At the PBEsol level, the (101̄1) surface of Mg₂SrAs₂ (space group P3̄m1) (6.8 Å thick) shows a surface energy of 0.55 J/m2. According to PBEsol, RuCo5Cu2 (space group P-6m2) has a density of states within about 0.4 eV of the Fermi level of 1.013 states/eV per atom, a spin polarisation near the Fermi level of -34.29 % and a largest spin moment on one atom of 1.631 μB.